a-In–Ga–Zn–O with cation ratio In:Ga:Zn = 1:2:1, O atom (bonded to 2 In and 2 Zn; 3.06 Å from the defect) at an O vacancy holding one H (charge -1; as H on metal; the missing O was bonded to 1 In, 2 Ga and 1 Zn; nearest metals Zn at 1.8 Å, In at 2.2 Å, Ga at 2.4 Å, Ga at 3.1 Å and Zn at 3.4 Å)
functional: r²SCAN
remark: such values missed their lab check; a learned potential made the glass; it may ionize in a larger cell; metals trap two of the electrons, and in HSE06 such forms are almost never as stable as charge +1
quadrupole coupling C_Q of ¹⁷O: -1.56 MHz
field-gradient asymmetry η: 0.79

gas-phase reaction Hf(CH3O)3Cp + SiH(OSiH3)3 → Hf(Si(OSiH3)3)(CH3O)2Cp + CH3OH, second reactant: a molecular model of a hydride; surface modeled: silica
functional: transition-state theory with Eckart tunneling on PBE0-D3(BJ)//ωB97X-D3(BJ)
remark: not checked against measurements
log10 of the rate constant in cm³ molecule⁻¹ s⁻¹ (100 °C, high-pressure limit): -36.5
log10 of the rate constant in cm³ molecule⁻¹ s⁻¹ (200 °C, high-pressure limit): -32.4
log10 of the rate constant in cm³ molecule⁻¹ s⁻¹ (300 °C, high-pressure limit): -29.6
log10 of the rate constant in cm³ molecule⁻¹ s⁻¹ (400 °C, high-pressure limit): -27.7